Computed values

Formula  Theory  Remark  hop frequency per pathway for crossing the descending step at 25 °C [s⁻¹]  hop frequency per pathway for crossing the descending step at 100 °C [s⁻¹]  hop frequency per pathway for crossing the descending step at 250 °C [s⁻¹]  hop frequency per pathway for crossing the descending step at 400 °C [s⁻¹]
a single Cu adatom at a B step (with a triangular microfacet) of Cu(111)  transition-state theory on PBEsol with r2SCAN+rVV10's prefactor  the same calculation in r2SCAN+rVV10 missed its lab check on barriers  1600  110000  1.3e+07  1.9e+08
Rh/Rh(111), single adatom at an A-type step  transition-state theory on RPBE with PBEsol's prefactor  the same calculation in r2SCAN+rVV10 missed its lab check on barriers  130  15000  3.3e+06  6.7e+07
single Ru adatom at a close-packed step of fcc Co(100)  transition-state theory on RPBE  the same calculation in r2SCAN+rVV10 missed its lab check on barriers; the adatom is metastable, as it's lower once it enters or rearranges the surface  1.8e-09  3.3e-05  2.3  1100
single Ir adatom at a B-type step on Ir(111) with Ag in every other edge site  transition-state theory on RPBE with r2SCAN+rVV10's prefactor  the same calculation in r2SCAN+rVV10 missed its lab check on barriers; the adatom is metastable, as it's lower once it enters or rearranges the surface; the added element's arrangement is assumed  2e-13  2.3e-08  0.013  21